Task: estimate the HSE06 result for the Zr_Al–C_O center in α-alumina (space group R-3c) (charge 0, spin 1/2, about C1 symmetry, nucleus: O with 4 Al at 1.85 to 2.01 Å, 2.66 Å from the atom with the most spin).
Answer: ¹⁷O isotropic hyperfine coupling constant -14.8 MHz, anisotropic ¹⁷O hyperfine coupling constant b (A∥ = a + 2b) -5.58 MHz, ¹⁷O quadrupole coupling constant 2.75 MHz, quadrupolar asymmetry parameter ηQ 0.44, spin density integrated over the atom's Voronoi cell 0.033 electrons and atomic s spin population ρs (PAW sphere) 0.002 electrons

Q: What does PBEsol on HSE06 geometries give for the Nb_Hf–Ca_Hf center in baddeleyite-type hafnium oxide (charge 0, spin 1/2, about C1 symmetry, nucleus: O with 3 Hf at 2.04 to 2.19 Å, 2.79 Å from the atom with the most spin) (remark: this charge is never the stable one)?
A: The ¹⁷O isotropic hyperfine coupling constant is -5.26 MHz, the anisotropic ¹⁷O hyperfine coupling constant b (A∥ = a + 2b) is -10.3 MHz and the spin density integrated over the atom's Voronoi cell is 0.065 electrons.

Q: What does HSE06 give for C on O's site next to Ti on Zr's site in monoclinic ZrO2 (space group P21/c) (charge +1, spin 1/2, on the O site with 3 Zr at a mean 2.09 Å, about C1 symmetry, nucleus: O with 3 Zr at 2.04 to 2.15 Å, 2.85 Å from the atom with the most spin) (remark: this charge is never the stable one)?
A: The ¹⁷O isotropic hyperfine coupling constant is -14.3 MHz, the anisotropic ¹⁷O hyperfine coupling constant b (A∥ = a + 2b) is -4.37 MHz, the ¹⁷O quadrupole coupling constant is 0.70 MHz, the quadrupolar asymmetry parameter ηQ is 0.82, the spin density integrated over the atom's Voronoi cell is 0.033 electrons and the atomic s spin population ρs (PAW sphere) is 0.002 electrons.

Q: What does r²SCAN on HSE06 geometries give for the Si_Ga–Li_Ga center in beta-gallium oxide (charge +1, spin 1, on the Ga site with 4 O at a mean 1.84 Å and the Ga site with 4 O at a mean 1.84 Å, about C1 symmetry, nucleus: O with 1 Li at 1.97 Å and 2 Ga at 2.00 to 2.03 Å, with the most spin) (remark: in a test radical the isotropic part was over 25% off the all-electron value)?
A: The ¹⁷O isotropic hyperfine coupling constant is -50.9 MHz and the anisotropic ¹⁷O hyperfine coupling constant b (A∥ = a + 2b) is -63.9 MHz.

Task: estimate the PBEsol on HSE06 geometries result for Y_Zr in ordered Hf0.5Zr0.5O2 (space group Pc) (polar orthorhombic phase, Hf and Zr in alternate (001) planes, charge 0, spin 1/2, about C1 symmetry, nucleus: O with 2 Hf at 2.08 to 2.12 Å and 1 Zr at 2.21 Å, 2.71 Å from the atom with the most spin) (remark: a lower, rearranged state exists).
Answer: ¹⁷O isotropic hyperfine coupling constant -5.69 MHz, anisotropic ¹⁷O hyperfine coupling constant b (A∥ = a + 2b) -13.1 MHz, ¹⁷O quadrupole coupling constant 0.82 MHz and spin density integrated over the atom's Voronoi cell 0.084 electrons